Task: estimate the r2SCAN+rVV10 result for the etch step H(g) → H (on the site's neighbour Si), with the surface's Si-Si parted (the first reaction of H• near the Ge-Si back bond of (*Ge)(*Si)(*SiF)GeF) on (100) surface of Si0.5Ge0.5 in the 2×1 reconstruction with one F at each end of every dimer (near the site: one Si that starts bonded to Si at 2.34, Si at 2.37, Si at 2.37 and Ge at 2.40 Å, 1.22 nm² cell) (remark: one random arrangement of the alloy).
Answer: zero-point term in the energy of reaction, referenced to the separated reactants 0.18 eV